rhombohedral BiK2RbI6 (space group No. 146), barium substitutional on potassium (site 1 of 2), 1 in 8
functional: r2SCAN
ΔE_sub: -0.51 eV

triclinic MgNa3HP2O8 (space group No. 2), silicon substitutional on phosphorus, 1 in 6
functional: r2SCAN
ΔE_sub: 1.68 eV

triclinic VTa7C8 (space group No. 2), nitrogen substitutional on carbon (site 4 of 4), 1 in 16
functional: r2SCAN+SOC
remark: doubtful: it includes the strain energy of another functional's geometry
ΔE_sub: -1.09 eV

SrPd4Si (space group Pmma), Ba substituting for Sr, 1 in 4
functional: r2SCAN
ΔE_sub: 0.36 eV

tetragonal nickel cobaltite (space group No. 141), gold substitutional on nickel, 1 in 4
functional: vdW-DF
remark: doubtful: it includes the strain energy of another functional's geometry
ΔE_sub: 2.83 eV

orthorhombic GaAu4La2Ge3 (space group No. 21), silicon substitutional on germanium (4-fold site), 1 in 9
functional: MACE-MPA-0 (machine-learned potential)
ΔE_sub: -0.06 eV

monoclinic ThSrK2Se4 (space group No. 10), lanthanum substitutional on thorium, 1 in 4
functional: optB86b-vdW
remark: doubtful: it includes the strain energy of another functional's geometry
ΔE_sub: 1.07 eV

Ti2Pd2InGa (space group P-6m2), Mg substituting for Ti, 1 in 12
functional: SevenNet-l3i5 (machine-learned potential)
ΔE_sub: 0.24 eV

CrB-type AlZr (space group No. 63), tantalum substitutional on zirconium, 1 in 12
functional: HSE06
ΔE_sub: 0.60 eV

rhombohedral carbon (space group No. 166), substitutional silicon atom (site 1 of 2), 1 in 64
functional: MACE-MPA-0 (machine-learned potential)
remark: doubtful: it includes the strain energy of another functional's geometry
ΔE_sub: 3.58 eV

infinite-layer CuCaO2, tellurium substitutional on copper, 1 in 8
functional: HSE06
remark: doubtful: it includes the strain energy of another functional's geometry
ΔE_sub: 0.42 eV

monoclinic Bi2S3O12 (space group No. 15), silver substitutional on bismuth, 1 in 4
functional: r2SCAN
ΔE_sub: 5.04 eV